Task: estimate the TM result for a Mn dopant on a Cr site in C15 TiCr2 (1 of 16 replaced).
Answer: mean density of states in a window of roughly ±0.4 eV centred on E_F 0.644 states/eV per atom

Task: estimate the BEEF-vdW result for an Al dopant on a Ga site in Ti2Ga in I4/mmm (1 of 9 replaced).
Answer: mean density of states in a window of roughly ±0.4 eV centred on E_F 0.855 states/eV per atom